Calculated properties

[TM] Rh2Pt7 [P-31m, trigonal]: density of states within about 0.4 eV of the Fermi level = 1.576 states/eV per atom
[LDA] CuSn2S4 [Fd-3m, cubic], neutral point defect S(Cu), periodic cell with 28 atoms: density of states within about 0.4 eV of the Fermi level = 0.265 states/eV per atom
[optPBE-vdW] Hf5Te4 [I4/m, tetragonal], point defect I(Te), 1 out of 12: density of states within about 0.4 eV of the Fermi level = 0.573 states/eV per atom
[r2SCAN+rVV10] Mo2CrPtN [P4/mmm, tetragonal], neutral point defect Mo(Pt), periodic cell with 30 atoms (remark: doubtful): density of states within about 0.4 eV of the Fermi level = 0.662 states/eV per atom, spin polarisation near the Fermi level = -4.83 %, net spin moment of the cell = 7.763 μB, largest spin moment on one atom = 2.357 μB
[N12] WPt2Cu [P4/mmm, tetragonal], neutral point defect O(i), periodic cell with 32 atoms: density of states within about 0.4 eV of the Fermi level = 0.535 states/eV per atom
[GGA-PBEsol] Ti3MoSi4 [Pmmm], W substituting for Mo, 1 in 4: density of states within about 0.4 eV of the Fermi level = 0.619 states/eV per atom
[GGA-PBEsol] HfZr3Zn8 [P3m1, trigonal], neutral point defect V(Zr) (next to 3 Hf, 12 Zn and 1 Zr), periodic cell with 36 atoms: density of states within about 0.4 eV of the Fermi level = 0.859 states/eV per atom
[r2SCAN+SOC] La8SnBi4Te3 [R-3m], Sb substituting for Bi (site 1 of 2), 1 in 8: density of states within about 0.4 eV of the Fermi level = 0.344 states/eV per atom
[MS0] Mg4RhAu2Ag [R-3m, rhombohedral]: density of states within about 0.4 eV of the Fermi level = 0.322 states/eV per atom
[r²SCAN] Ir3Si [I4/mcm, tetragonal], point defect Mg(Ir) (13-fold site), 1 out of 24: density of states within about 0.4 eV of the Fermi level = 0.530 states/eV per atom
[HSE] Mg3CuAl3Ge2 [P31m, trigonal], neutral point defect Ge(Mg), periodic cell with 27 atoms: density of states within about 0.4 eV of the Fermi level = 0.215 states/eV per atom
[vdW-DF2] BaSnOsO6 [C2]: density of states within about 0.4 eV of the Fermi level = 0.699 states/eV per atom
[r2SCAN+SOC] Ti4AuN3 [P63/mmc]: density of states within about 0.4 eV of the Fermi level = 0.430 states/eV per atom
[r²SCAN] NbSi2C3 [Cm]: density of states within about 0.4 eV of the Fermi level = 0.367 states/eV per atom
[r2SCAN+D3(BJ)] Zr4RhGa [I422, tetragonal]: density of states within about 0.4 eV of the Fermi level = 0.921 states/eV per atom
[LDA] MgMnIn4Se8 [R3m], Bi substituting for Se (next to 3 In and 1 Mg), 1 in 16 (remark: not the ground state): density of states within about 0.4 eV of the Fermi level = 0.242 states/eV per atom, spin polarisation near the Fermi level = 43.66 %, net spin moment of the cell = 9.283 μB, largest spin moment on one atom = 4.580 μB